Simulation summary

1. Mo((CH3)3CN)2(N(CH3)2)2/B2H6 thermal ALD process for Mo on Mo(321), doses: 10 Pa for 2 s then 100 Pa for 10 s, with 5 s purges: a mean-field microkinetic model on RPBE//rev-vdW-DF2 (worse than guessing on published processes) (remark: this model missed its lab check; every site acts as a step edge in the model; the model has no sink for the precursor's carbon, so any that stays limits growth; saturation is unsure, as dense layers rebuild the surface; no growth of Mo, with solid B favoured; that may be false, as this functional puts deposition too far uphill) net Mo deposition per ALD cycle at 200 °C 0.00 atoms/nm², net Mo deposition per ALD cycle at 300 °C 0.00 atoms/nm², net Mo deposition per ALD cycle at 400 °C 0.00 atoms/nm²